Simulation summary

diamond-structure Ge (Fd-3m) in which V replaces 1.56% of the atoms (N_V = 6.8×10²⁰ cm⁻³), non-SOC calculation, ordered array of neutral impurities, host at its undoped r2SCAN lattice constants, conduction band edge defined at L; r2SCAN (remark: not checked against measurements); mean energy of the majority-spin V d level in the conduction band relative to the VBM 1.02 eV; bottom of the majority-spin vanadium d band within the conduction band above the valence-band edge 0.65 eV; E_top(majority-spin V d, CB) − E_VBM 1.40 eV; occupation of the V d level in the conduction band in the majority-spin channel 0.0 %; localisation on the V atom of the majority-spin V d band in the conduction band 45 %
heavily V-doped ZnO (P6₃mc) at a doping level of 5.9×10²⁰ cm⁻³ (1.39% of Zn replaced), periodic neutral impurities, r2SCAN lattice of the undoped host, spin-orbit coupling neglected; TASK on r2SCAN geometries (remark: not checked against measurements); mean energy of the majority-spin V d level in the conduction band relative to the VBM 3.57 eV; bottom of the majority-spin vanadium d band within the conduction band above the valence-band edge 3.33 eV; E_top(majority-spin V d, CB) − E_VBM 3.83 eV; occupation of the V d level in the conduction band in the majority-spin channel 0.0 %; localisation on the V atom of the majority-spin V d band in the conduction band 70 %